First-principles data

With DFT (r2SCAN), we obtain for the (101) surface of TiO2 (space group P42/mnm) (rutile-type structure, 17.4 Å slab, cut between atomic planes 0.97 Å apart, with O outermost on both sides, reconstructed in a cell of 5.46 × 9.19 Å, for the Ti atom 2.28 Å below the outermost atom) (remark: may depend on the slab's thickness) a Bader charge of 2.28 e and a shortest Ti-O distance of 1.764 Å.
With DFT (r2SCAN), we obtain for a (101) slab of TiAl3 (titanium trialuminide) (space group I4/mmm, No. 139) (D022 structure, stepped termination, 17.4 Å slab, in-plane cell a = 5.06 Å, b = 7.40 Å, γ = 73°, Al site 0.75 Å beneath the outermost atom) (remark: r2SCAN probably overstates the clean faces' magnetism) a Bader charge of -0.30 e, a shortest Al-Al distance of 2.605 Å and an atomic magnetic moment of 0.00 μB.
With DFT (r2SCAN), we obtain for a (10-11) slab of Bi (bismuth) (space group R-3m, No. 166) (A7 structure, 18.7 Å slab, vicinal (stepped) face in a 9.06 Å by 9.80 Å cell with 62° included angle, one of the two slab surfaces, Bi atom 1.62 Å deep relative to the outermost atom) (remark: may depend on the slab's thickness) a Bader charge of -0.02 e and a shortest Bi-Bi distance of 3.031 Å.
Calculations on NiGa(111) surface (space group Pm-3m, No. 221) (Ni atom 1.25 Å beneath the outermost atom of a slab with a stepped cut, thickness 16.6 Å, in-plane cell 4.07 Å × 7.05 Å) with DFT (r2SCAN) yield a Bader charge of -0.36 e and a shortest Ni-Ga distance of 2.451 Å.
Calculations on a (210) slab of TiC (titanium carbide) (space group Fm-3m, No. 225) (one face of the 15.5 Å slab cut with a step profile, in-plane cell lengths 4.33 and 9.68 Å, Ti lying 1.03 Å inward of that face's outermost atom) with DFT (r2SCAN) (remark: may depend on the slab's thickness) yield a Bader charge of 1.75 e and a shortest Ti-C distance of 2.066 Å.
Calculations on a (211) slab of Nb (niobium) (space group Im-3m, No. 229) (Nb atom 2.50 Å beneath the outermost atom of a slab with a stepped cut, thickness 16.2 Å, in-plane cell 2.86 Å × 9.34 Å) with DFT (r2SCAN) (remark: r2SCAN probably overstates the clean faces' magnetism) yield a Bader charge of 0.16 e and a shortest Nb-Nb distance of 2.68 Å.
Calculations on a (100) slab of Si2N2O (disilicon dinitride oxide) (space group Cmc2_1, No. 36) (sinoite structure, axes c < b < a, 17.8 Å slab, a cut that shares one atomic plane's atoms between the two sides, with O outermost on both sides, reconstructed in a cell of 7.33 × 7.33 Å at 97°, on one of the slab's two faces, for the O atom 0.10 Å below the outermost atom) with DFT (r2SCAN) (remark: may depend on the slab's thickness; the clean faces are a reconstruction, which may need heat to form; the slab may have begun to change phase, so it may depend on the thickness) yield a Bader charge of -1.60 e and a shortest O-Si distance of 1.688 Å.
Calculations on a (10-10) slab of ZrB2 (zirconium diboride) (space group P6/mmm, No. 191) (AlB2-type structure, 16.5 Å slab, with a stepped cut in a cell of 3.17 × 7.10 Å, for the outermost B atom) with DFT (r2SCAN) (remark: r2SCAN probably overstates the clean faces' magnetism) yield a Bader charge of -0.76 e, a shortest B-B distance of 1.666 Å and an atomic magnetic moment of 0.18 μB.
Calculations on the (111) surface of TaN (space group Fm-3m) (17.8 Å slab, cut between atomic planes 1.27 Å apart, with Ta outermost on one side and N on the other, reconstructed in a cell of 3.11 × 5.38 Å, on the side cut with Ta outermost, for the Ta atom 0.96 Å below the outermost atom) with DFT (r2SCAN) (remark: in r2SCAN the structure is unstable, or nearly so, even before it's strained; may depend on the slab's thickness; the slab may have begun to change phase, so it may depend on the thickness; the clean faces are a reconstruction, which may need heat to form; the slab has begun to turn into another phase) yield a Bader charge of 1.11 e and a shortest Ta-N distance of 1.954 Å.
Calculations on a (001) slab of ZrO2 (zirconia) (space group P4_2/nmc, No. 137) (tetragonal structure, 15.7 Å slab, cut between atomic planes 0.56 Å apart, with O outermost on both sides, reconstructed in a cell of 3.60 × 7.20 Å, for the Zr atom 0.94 Å below the outermost atom) with DFT (r2SCAN) yield a Bader charge of 2.62 e and a shortest Zr-O distance of 1.989 Å.
With DFT (r2SCAN), we obtain for a (010) slab of ZrSi2 (zirconium disilicide) (space group Cmcm, No. 63) (C49 phase (c < a < b setting), 22.3 Å thick slab, stepped termination in a 3.67 × 7.37 Å cell, Si atom 1.84 Å beneath the topmost atom of one surface) a Bader charge of -0.93 e and a shortest Si-Si distance of 2.452 Å.
With DFT (r2SCAN), we obtain for the (210) surface of Mo (space group Im-3m) (15.5 Å slab, with a stepped cut in a cell of 3.15 × 14.09 Å, for the Mo atom 0.54 Å below the outermost atom) (remark: r2SCAN probably overstates the clean faces' magnetism) a Bader charge of -0.03 e and a shortest Mo-Mo distance of 2.54 Å.